When PdNiF4 (Cmmm) is calculated with r2SCAN+U, the density is 5.30 g/cm³ and the energy above competing phases is 20 meV/atom.
When YNa3Br6 (P-31c) is calculated with DFT-PBE, the density is 3.22 g/cm³, the energy above competing phases is -1 meV/atom and the cohesive energy is 3.29 eV/atom.